Simulation summary

With PET-OMat-S (machine-learned potential), we obtain for NiPdGeSi (Pmn21) a mean atomic volume of 14 Å³/atom.
With DFT (PBEsol), we obtain for the (001) surface of Ni3Sb4 (C2/m) (5.2 Å film) a surface energy per unit area of 0.4 J/m².
With DFT (PBEsol), we obtain for the (11-20) surface plane of Sn2CuAu (P-3m1) (4.2 Å thin film) a surface energy per unit area of 0.8 J/m².
Calculations on InAlGa2As3Sb (Pmm2) with DFT (PBEsol) yield a crystal density of 5.128 g/cc, an average nearest-neighbor distance of 2.508 Å, a lattice parameter along the a axis of 4.142 Å, a b-axis length of 8.348 Å, a unit cell dimension c of 5.878 Å and an average distance between Al and its 4 nearest neighbours of 2.481 Å.